Calculated properties

- near-interface Si dangling bond with one Si–Si and two Si–O back bonds in a stack of SiO2 on Si0.75Ge0.25(110) coherently strained to Si, 1.4 Å into the amorphous SiO2 from interface 1, total charge 0, reaction: Si• + H2O → Si-OH + H: HISS + transition-state theory with a kT/h prefactor (remark: one path at one site in one model; the released atom ends up bonded, not free; an end point may not be fully relaxed; more than one step, with one saddle converged; not checked against measurements) log10(k_reverse [s⁻¹]) at 125 °C, incl. ZPE -1.2, log10(k_reverse [s⁻¹]) at 400 °C, incl. ZPE 4.8
- amorphous 2:1:1 indium-gallium-zinc oxide, O atom (of a hydroxyl; neighbours Zn at 2.01 Å (which has 4 O), In at 2.29 Å (6 O), In at 2.40 Å (5 O); H at 0.993 Å; 0.99 Å from the defect) at interstitial H (charge +1; as a hydroxyl; nearest metals Zn at 2.3 Å, Zn at 2.3 Å, In at 2.6 Å, Ga at 2.8 Å and In at 3.0 Å): r2SCAN ΔSCF (remark: a learned potential made the glass; without the cell's charged background, about 0.2 eV higher per unit of positive charge) O 1s core-level binding energy shift relative to the O average in the defect-free film 1.75 eV